r²SCAN+rVV10 predicts that Cd2Mg2Te3Se (Cm) has a shear modulus G of 14 GPa and a Young's modulus (Y) of 38 GPa. r²SCAN predicts that β-NaFeO2-type SnMgN2 has an energy released on O2 uptake of 7.89 eV per molecule and a first-step gravimetric O2 capacity of 9.4 %.